We ran r2SCAN on the (110) surface of FeCo6Ni2 (space group Immm) (9.3 Å film) and found that its calculated band gap is 0.00 eV.
We ran HSE12s on the (11-20) CaScPt2Ga2 surface (space group P-3m1) (6.6 Å film) (remark: doubtful: it includes the strain energy of another functional's geometry) and found that its surface energy is 1.41 J/m2.
When the Ni_Co (q = 0) defect (site 1 of 3) in La2Co3NiSi4 (space group P-4m2) (30-atom cell) is calculated with PBEsol, the density of states within about 0.4 eV of the Fermi level is 0.810 states/eV per atom, the spin polarisation near the Fermi level is 2.38 %, the net spin moment of the cell is 3.3 μB and the largest spin moment on one atom is 0.611 μB.
When the V_Sc (q = 0) defect (site 2 of 2) in YSc2AlO6 (space group R3) (40-atom cell) is calculated with r2SCAN, the net spin moment of the cell is 3 μB and the largest spin moment on one atom is 0.453 μB.
We ran PBEsol on the (100) GdCu2Ge2 surface (space group I4/mmm) (6.0 Å film) and found that its magnetic moment is 1.44 μB/atom.
We ran LAK on LiHfRhPb (space group F-43m) and found that its volume is 17.8 Å³/atom.
When the Ag_Ir defect (14-fold site) in RuIr2NiAl4 (space group P4mm) (1 in 8) is calculated with MS-PBEl (remark: doubtful: it includes the strain energy of another functional's geometry), the substitution energy is 2.28 eV.
We ran HSE06 on the Hg_Al defect in SrRhAl4Si2 (space group P4/mmm) (1 in 16) and found that its density of states within about 0.4 eV of the Fermi level is 0.181 states/eV per atom.
We ran HSE06 on GdYCuO4 (space group Cmcm) and found that its calculated band gap is 0.00 eV.
When the V_S (q = 0) defect (site 2 of 2) in Cd3S2Te (space group P63mc) (48-atom cell, from the pure elements) is calculated with MS1 (remark: doubtful: it includes the strain energy of another functional's geometry), the formation energy is 2.67 eV.
We ran r2SCAN on the Al_Fe defect in beta-FeB4O7 (1 in 4) and found that its lattice constant a is 10.85 Å, its lattice constant b is 6.455 Å, its lattice constant c is 5.179 Å, its mean distance from the doped site to its 5 nearest neighbours is 1.939 Å and its change in volume per atom is -1.483 %.
When the In_Zr (q = 0) defect (site 1 of 2) in Zr3In (space group I4/mmm) (36-atom cell) is calculated with r2SCAN, the density of states within about 0.4 eV of the Fermi level is 0.881 states/eV per atom.
We ran r2SCAN on the Pd_In defect in wurtzite InSb (5.56% Pd) and found that its lattice constant a is 4.582 Å, its lattice constant c is 7.621 Å, its mean distance from the doped site to its 4 nearest neighbours is 2.608 Å and its change in volume per atom is -1.701 %.
We ran WC on MgCdHf2Bi2 (space group Cmcm) (remark: doubtful: it includes the strain energy of another functional's geometry) and found that its energy of mixing from MgHfBi and CdHfBi in the I4/mmm structure is 2.809 meV/atom.
When Hg2Zn3Se3STe (space group Pm) is calculated with OFR2 (remark: doubtful: it includes the strain energy of another functional's geometry), the energy of mixing from Hg2Zn3Se4Te and Hg2Zn3S4Te in the R3m structure is 1.430 meV/atom.
We ran r2SCAN on the (100) SrFe2NAs surface (space group Cmcm) (3.9 Å film) and found that its work function is 3.17 eV.
When Mg5PdCu4 (space group P4/mmm) is calculated with SOGGA (remark: doubtful: it includes the strain energy of another functional's geometry), the formation energy is -0.16 eV/atom.
When SmCuPb (space group Cmc21) is calculated with MACE-MPA-0 (machine-learned potential), the volume is 23.8 Å³/atom.
When SnTe5 (space group P2/m) is calculated with optPBE-vdW (remark: doubtful: it includes the strain energy of another functional's geometry), the formation energy is -0.04 eV/atom.
When the Ge_Sb defect (7-fold site) in Ba2SrSn2Sb4 (space group C2/m) (1 in 16) is calculated with LDA, the density of states within about 0.4 eV of the Fermi level is 0.273 states/eV per atom.
When the (010) surface of Cu2HgSiSSe3 (space group Cm) (4.0 Å film) is calculated with PBEsol, the surface energy is 0.40 J/m2.
We ran HSE12 on the (11-20) Ga3N2P surface (space group P3m1) (6.8 Å film) and found that its calculated smallest direct gap is 2.069 eV.
When the Ag_Mg defect in Mg2Pt6B (space group Fm-3m) (1 in 8) is calculated with r2SCAN, the density of states within about 0.4 eV of the Fermi level is 0.514 states/eV per atom.
We ran r2SCAN on Sn substituting for Ge in In2GeTe (space group I-42d) (1 in 8) and found that its lattice constant a is 6.428 Å, its lattice constant c is 12.87 Å, its mean distance from the doped site to its 4 nearest neighbours is 2.763 Å and its change in volume per atom is 1.425 %.
When the Li_i (q = 0) defect in Cs3PS3 (space group R3m) (56-atom cell, from the pure elements) is calculated with r2SCAN+D4, the formation energy is 0.33 eV.
We ran PET-MAD-S 1.6 (machine-learned potential) on the P_Se defect (site 2 of 2) in Sn6Sb2TeSe3 (space group P-1) (1 in 9) and found that its substitution energy is 0.99 eV.
We ran PBEsol on the (001) Mn2Fe5 surface (space group P-1) (12.3 Å film) and found that its work function is 4.03 eV.
As measured, undoped Mg3V2O8 (Cmce) has an optical gap of 3.85 eV (fundamental absorption boundary, optical absorption). When the Nb_V defect in Mg3V2O8 (space group R-3m) (1 in 4) is calculated with DD-PBE0, the calculated widest gap near the Fermi level is 6.043 eV and the calculated gap between filled and empty levels is 6.043 eV.
When Zn substituting for Ni in Co2NiAg (space group P4/mmm) (1 in 8) is calculated with vdW-DF2 (remark: doubtful), the net spin moment of the cell is 29.37 μB.
When the (11-20) TaNb2WC4 surface (space group R3m) (6.3 Å film) is calculated with PET-OMat-S (machine-learned potential), the surface energy is 2.51 J/m2.
We ran HSE06 on Cs2LiBiCl6 (space group Fm-3m) and found that its calculated widest gap near the Fermi level is 4.627 eV and its calculated gap between filled and empty levels is 4.627 eV.
We ran LDA on the (101) Hf2Au3 surface (space group P4/nmm) (10.2 Å film) and found that its work function is 4.17 eV.